First-principles data

LDA on r²SCAN+rVV10 geometries run on a shorted capacitor of polar (Pca21) HfO2 (001) between W(110) electrodes, 8 cation planes thick, bcc W strained to fit the film, abrupt single-domain model, polarization counted from cubic fluorite, with 1/2 O added for each outermost cation at its top interface, polarized away from the top interface (remark: not checked against measurements) finished: internal electric field along the film normal (positive along the polarization) = 1.7 MV/cm
r²SCAN+rVV10 run on a shorted capacitor of polar (Pca21) Hf0.5Zr0.5O2 (001) between Ti-ended TiN(111) electrodes, 8 cation planes thick, ordered alloy, rock-salt TiN strained to fit the film, abrupt single-domain model, polarization counted from cubic fluorite, with 1/2 O added and 1/2 H added for each outermost cation at its top interface, polarized toward the top interface (remark: not checked against measurements) finished: internal electric field along the film normal (positive along the polarization) = 0.3 MV/cm
RPBE on r²SCAN+rVV10 geometries run on a shorted capacitor of wurtzite Zn0.67Mg0.33O (0001) between Rh-ended RhAl(001) electrodes, 8 cation planes thick, ordered alloy with zigzag chains of the rarer cation, CsCl-type RhAl strained to fit the film, abrupt single-domain model (remark: not checked against measurements; the electrode is strained by up to 5.8%; a band edge may be pinned at the Fermi level) finished: internal electric field along the film normal (positive along the polarization) = 1.3 MV/cm
LDA on r²SCAN+rVV10 geometries run on (001)-oriented polar orthorhombic Hf0.5Zr0.5O2 (space group Pca2_1) between short-circuited nitrogen-terminated MoN(0001) electrodes, 8 cation layers thick, ordered alloy, NiAs-type MoN strained to match the film, abrupt interfaces, single domain, polarization relative to cubic fluorite (remark: not checked against measurements; the electrode is strained by up to 8.1%; an electrode reconstructed) finished: internal electric field along the film normal (positive along the polarization) = 3.7 MV/cm
RPBE on r²SCAN+rVV10 geometries run on short-circuited CoSi2/o-Hf0.5Zr0.5O2/CoSi2 heterostructure (polar Pca2_1 phase, Si-terminated electrodes, all layers (001)-oriented), 8 cation planes thick, ordered alloy, fluorite-type CoSi2 strained to fit the film, abrupt single-domain model, polarization counted from cubic fluorite, with 1/2 O removed for each outermost cation at its top interface, polarized toward the top interface (remark: not checked against measurements; the electrode is strained by up to 5.1%) finished: internal electric field along the film normal (positive along the polarization) = -1.0 MV/cm
r²SCAN+rVV10 run on orthorhombic (Pca2_1) Hf0.5Zr0.5O2(111) ferroelectric capacitor with Ru(0001) electrodes at zero bias, 6 cation layers thick, ordered cation sublattice, hcp Ru matched to the film's in-plane cell, single-domain model with abrupt interfaces, polarization taken relative to cubic fluorite, Nb-substituted first electrode plane at the top interface, polarization pointing toward that interface (remark: not checked against measurements; the film became distorted at an interface) finished: internal electric field along the film normal (positive along the polarization) = -3.7 MV/cm
PBEsol on r²SCAN+rVV10 geometries run on orthorhombic (Pca2_1) Hf0.5Zr0.5O2(001) ferroelectric capacitor with Mo(110) electrodes at zero bias, 8 cation layers thick, ordered alloy under +1% biaxial strain, bcc Mo strained to match the film, abrupt interfaces, single domain, polarization relative to cubic fluorite (remark: not checked against measurements) finished: internal electric field along the film normal (positive along the polarization) = -1.0 MV/cm
self-consistent HSE06 on r²SCAN+rVV10 geometries run on (001)-oriented polar orthorhombic ZrO2 (space group Pca2_1) between short-circuited nitrogen-terminated MoN(0001) electrodes, 8 cation layers, mismatch taken up by straining the NiAs-type MoN, abrupt interfaces, no domain walls, P = 0 taken at cubic fluorite (remark: not checked against measurements; the electrode is strained by up to 7.6%; an electrode reconstructed; a hybrid is unreliable in the metal) finished: internal electric field along the film normal (positive along the polarization) = 11.9 MV/cm
r²SCAN+rVV10 run on short-circuited MoN(0001)/Al0.86Sc0.14N(0001)/MoN(0001) capacitor with a wurtzite film and N-terminated electrodes, thickness 8 cation layers, zigzag-chain ordering of the minority cation, MoN in the NiAs structure strained to the film's in-plane lattice, single domain, abrupt interfaces (remark: not checked against measurements; an electrode reconstructed; sensitive to spin) finished: internal electric field along the film normal (positive along the polarization) = 4.2 MV/cm
LDA on r²SCAN+rVV10 geometries run on wurtzite AlN(0001) film sandwiched between two Pt(111) electrodes under short-circuit boundary conditions, 8 cation planes thick, fcc Pt strained to fit the film, abrupt single-domain model, with 1/3 N added for each outermost cation at its top interface, polarized away from the top interface (remark: not checked against measurements; an electrode reconstructed) finished: internal electric field along the film normal (positive along the polarization) = 4.8 MV/cm
RPBE on r²SCAN+rVV10 geometries run on orthorhombic (Pca2_1) HfO2(111) ferroelectric capacitor with Ru(0001) electrodes at zero bias, monodomain layer 10 cation planes thick, abrupt junctions, hcp Ru strained to be commensurate with it, P taken as the difference from cubic fluorite (remark: not checked against measurements) finished: internal electric field along the film normal (positive along the polarization) = 1.0 MV/cm
PBEsol in Quantum ESPRESSO on r²SCAN+rVV10 geometries run on RhAl(001)/BaTiO3(001)/RhAl(001) capacitor (P4mm film, Rh-terminated electrodes) under short-circuit boundary conditions, TiO2-terminated film of 17 cation planes, RhAl electrodes (CsCl structure) coherently strained to the film, sharp interfaces, monodomain (remark: not checked against measurements; the electrode is strained by up to 5.7%; carriers spilled into the film in r2SCAN+rVV10, so barriers and fields reflect a pinned band edge, not the interface) finished: internal electric field along the film normal (positive along the polarization) = -1.4 MV/cm
PBEsol on r²SCAN+rVV10 geometries run on a shorted capacitor of polar (Pca21) Hf0.5Zr0.5O2 (001) between Ir(001) electrodes, 8 cation planes thick, ordered alloy, fcc Ir strained to fit the film, abrupt single-domain model, polarization counted from cubic fluorite (remark: not checked against measurements; the electrode is strained by up to 7.4%; an electrode reconstructed) finished: internal electric field along the film normal (positive along the polarization) = 4.5 MV/cm
TASK on r²SCAN+rVV10 geometries run on capacitor stack at 0 V (film: wurtzite AlN (0001), both electrodes: Ru (0001)), 8 cation planes thick, hcp Ru strained to fit the film, abrupt single-domain model, with 2/3 N added for each outermost cation at its top interface, polarized away from the top interface (remark: not checked against measurements) finished: internal electric field along the film normal (positive along the polarization) = 7.9 MV/cm
TASK on r²SCAN+rVV10 geometries run on shorted HfO2 FeCAP (Pca21 phase, (001) orientation) with IrAl(110) on both sides, 8 cation layers, mismatch taken up by straining the CsCl-type IrAl, abrupt interfaces, no domain walls, P = 0 taken at cubic fluorite (remark: not checked against measurements; sensitive to the k-mesh) finished: internal electric field along the film normal (positive along the polarization) = 1.5 MV/cm
r²SCAN+rVV10 run on (001)-oriented polar orthorhombic Hf0.5Zr0.5O2 (space group Pca2_1) between short-circuited oxygen-terminated IrO2(100) electrodes, 8 cation planes thick, ordered alloy, rutile IrO2 strained to fit the film, abrupt single-domain model, polarization counted from cubic fluorite, with 1/2 O removed for each outermost cation at its top interface, polarized toward the top interface (remark: not checked against measurements; an electrode reconstructed; the film became distorted at an interface) finished: internal electric field along the film normal (positive along the polarization) = -10.5 MV/cm
LDA on r²SCAN+rVV10 geometries run on a shorted capacitor of wurtzite Al0.67Sc0.33N (0001) between Ti-ended TiN(111) electrodes, 8 cation planes thick, ordered alloy with zigzag chains of the rarer cation, rock-salt TiN strained to fit the film, single domain, with Mg in place of all the outermost cations at its top interface, polarized toward the top interface (remark: not checked against measurements; the electrode is strained by up to 5.6%; an interface reacted) finished: internal electric field along the film normal (positive along the polarization) = 2.9 MV/cm
r²SCAN+rVV10 run on wurtzite Al0.67Sc0.33N(0001) film sandwiched between two Mo(110) electrodes under short-circuit boundary conditions, 8 cation planes thick, ordered alloy with zigzag chains of the rarer cation, bcc Mo strained to fit the film, abrupt single-domain model, with Ru in place of the metal of the electrode's first plane at its top interface, polarized away from the top interface (remark: not checked against measurements; an electrode reconstructed) finished: internal electric field along the film normal (positive along the polarization) = -1.3 MV/cm
PBEsol on r²SCAN+rVV10 geometries run on polar tetragonal (P4mm) KNbO3(001) slab between the (001) faces of two short-circuited gold electrodes, 16-cation-plane film, NbO2-terminated at the bottom and KO-terminated at the top, Au (fcc) strained to the film in-plane lattice, sharp interfaces, single domain, polarization up, toward the top electrode (remark: not checked against measurements; sensitive to the k-mesh; a band edge is near the Fermi level in r2SCAN+rVV10, so carriers may spill into the film) finished: internal electric field along the film normal (positive along the polarization) = 3.5 MV/cm
TASK on r²SCAN+rVV10 geometries run on orthorhombic (Pca2_1) Hf0.5Zr0.5O2(001) ferroelectric capacitor with W(110) electrodes at zero bias, 8 cation layers thick, ordered alloy under -2% biaxial strain, bcc W strained to match the film, abrupt interfaces, single domain, polarization relative to cubic fluorite (remark: not checked against measurements) finished: internal electric field along the film normal (positive along the polarization) = 2.4 MV/cm
RPBE on r²SCAN+rVV10 geometries run on RuAl(001)/KNbO3(001)/RuAl(001) capacitor (P4mm film, Ru-terminated electrodes) under short-circuit boundary conditions, 16 cation-plane slab terminated by NbO2 at the bottom and KO at the top, RuAl electrodes (CsCl structure type) strained in-plane to the film, abrupt interfaces, single domain, P down (toward the bottom interface) (remark: not checked against measurements; the electrode is strained by up to 5.8%; sensitive to the k-mesh; carriers spilled into the film in r2SCAN+rVV10, so barriers and fields reflect a pinned band edge, not the interface) finished: internal electric field along the film normal (positive along the polarization) = -1.6 MV/cm
LDA on r²SCAN+rVV10 geometries run on (001)-oriented polar orthorhombic Hf0.5Zr0.5O2 (space group Pca2_1) between short-circuited tantalum-terminated TaN(111) electrodes, 8 cation planes thick, ordered alloy, rock-salt TaN strained to fit the film, abrupt single-domain model, polarization counted from cubic fluorite, with 1 O removed for each outermost cation at its top interface, polarized toward the top interface (remark: not checked against measurements; an electrode reconstructed) finished: internal electric field along the film normal (positive along the polarization) = -1.8 MV/cm
TASK on r²SCAN+rVV10 geometries run on polar tetragonal (P4mm) BaTiO3(001) slab between the (001) faces of two short-circuited platinum electrodes, 17 cation planes thick, ending in TiO2, fcc Pt strained to fit the film, abrupt single-domain model, with Nb in place of all the outermost cations at its top interface, polarized toward the top interface, reached by spontaneous reversal from the opposite polarity (remark: not checked against measurements) finished: internal electric field along the film normal (positive along the polarization) = 0.9 MV/cm
r²SCAN+rVV10 run on shorted Hf0.5Zr0.5O2 FeCAP (Pca21 phase, (001) orientation) with HfN(110) on both sides, cation-ordered monodomain film of 8 cation layers, rocksalt HfN electrodes strained to the film lattice, sharp interfaces, P relative to cubic fluorite (remark: not checked against measurements; the electrode is strained by up to 5.1%) finished: internal electric field along the film normal (positive along the polarization) = -3.2 MV/cm